{"compound": "PbRuO₃", "space_group": "Pm3̄m, #221", "method": "GGA-PBE", "N(E_F) [states/eV per atom]": 0.455, "spin polarization P close to the Fermi level [%]": -12.49, "maximum local spin moment [μB]": 1.275}
{"compound": "TlInNP", "space_group": "R3m", "system": "at 3 GPa", "method": "r2SCAN+D3(BJ)", "N(E_F) [states/eV per atom]": 0.165}
{"compound": "Ni₂AgSn", "space_group": "Fm3̄m, #225", "method": "optB88-vdW", "N(E_F) [states/eV per atom]": 0.569, "⟨v_F⟩ [10⁵ m/s]": 6.233}
{"compound": "Ag₂CuSn", "space_group": "P2₁/m, #11", "system": "+4.5% biaxial strain in the (100) plane, other dimensions held", "method": "LAK", "N(E_F) [states/eV per atom]": 0.265}
{"compound": "AuCdPb₈", "space_group": "C222, #21", "method": "GGA-PBE", "N(E_F) [states/eV per atom]": 0.448}
{"compound": "WMo", "space_group": "Cmmm, #65", "system": "-2% biaxial strain in the (100) plane", "method": "GGA-PBE", "N(E_F) [states/eV per atom]": 0.540, "⟨v_F⟩ [10⁵ m/s]": 7.995, "strain energy E_s [meV per atom]": 22.80, "mean in-plane normal stress in the tension-positive convention [GPa]": -11.61}
{"compound": "indium monobismuthide", "space_group": "Pmmn, #59", "system": "-3% biaxial strain in the (001) plane", "method": "r2SCAN+D4", "N(E_F) [states/eV per atom]": 0.412}
{"compound": "HfZrCN", "space_group": "P6̄m2, #187", "system": "-1% biaxial strain in the (0001) plane", "method": "GGA-PBE", "N(E_F) [states/eV per atom]": 0.254, "strain energy E_s [meV per atom]": 4.665, "mean in-plane normal stress in the tension-positive convention [GPa]": -5.811}
{"compound": "FeNbSe₄", "space_group": "Cm, #8", "system": "+1% biaxial strain in the (100) plane", "method": "PBE+rVV10L", "N(E_F) [states/eV per atom]": 0.323}
{"compound": "L12 Pt₃In", "system": "+1.6% biaxial strain in the (111) plane, other dimensions held", "method": "GGA-PBEsol", "N(E_F) [states/eV per atom]": 0.837, "⟨v_F⟩ [10⁵ m/s]": 3.765, "strain energy E_s [meV per atom]": 11.94, "mean in-plane normal stress in the tension-positive convention [GPa]": 7.366}
{"compound": "IrCuAl", "space_group": "P3m1", "method": "GGA-PBE", "N(E_F) [states/eV per atom]": 0.404, "⟨v_F⟩ [10⁵ m/s]": 5.655}
{"compound": "rocksalt niobium(IV) carbide", "method": "r²SCAN", "N(E_F) [states/eV per atom]": 0.359, "⟨v_F⟩ [10⁵ m/s]": 8.427}